Calculated properties

Formula	Symmetry	System	Functional	Result
Ga3P2N	Cmc21	-	r2SCAN	mixing energy relative to GaN and GaP in the P63mc structure 103.8 meV atom⁻¹
SnGeSb4Se8	-	arsenic substitutional on selenium (site 4 of 8) in a sheet, 6.25% As	PBE	distance between the outermost atomic planes 10.72 Å; average distance from the dopant site to its 3 nearest neighbors 2.781 Å; change in the in-plane area per atom -1.044 %